DFT results

According to r²SCAN on r²SCAN+rVV10 geometries, an unsupported (-111) nanosheet comprising 6 cationic layers of m-ZrO2 (P21/c) (2 Zr of the second cation layer replaced by Al, with 1 O vacancy, per 44 Å² cell, no adsorbates) (remark: the same calculation in r2SCAN+rVV10 missed its lab check; the doped film is only metastable with the dopants in the middle) has an E_seg (referenced to the film center, negative if favorable) of -0.398 eV per Al.